Formula; Symmetry; System; Functional; Remark; Quadrupole coupling eQVzz/h of ⁶⁹Ga [MHz]; Net spin on the atom (in its Voronoi cell) [electrons]
wurtzite GaN; P63mc; Pt on Ga's site, charge +1, spin 1, about Cs symmetry, nucleus: Ga with 4 N at 1.94 to 1.95 Å, 3.28 Å from the atom with the most spin, mean of 2 alike; DD-PBE0 on HSE06 geometries; the ground state is unsure; 5.96; 0.007